First-principles data

Formula & Case & Functional & Remark & Adsorption energy E_ads (negative = exothermic) [eV] \\
\hline
SiBr4 adsorbed on Ru(0001), with a quarter layer of O in hcp hollows (2×2) & coverage 0.99 per nm², intact & rev-vdW-DF2 & not checked against measurements; at best metastable, as a reacted form is lower in r2SCAN+rVV10 & -1.57 \\